Simulation summary

Calculations on a free-standing (-111) film of 6 cation layers cut from monoclinic (P21/c) ZrO2 (bare, doped with 1 Ba for Zr and 1 O vacancy per 44 Å² cell, dopants in the second cation layer) with one-shot HSE06 on r2SCAN+rVV10 orbitals and geometries (remark: the same calculation in r2SCAN+rVV10 missed its lab check) yield a Ba segregation energy, middle-of-film reference, negative if energetically favored of -0.270 eV per Ba.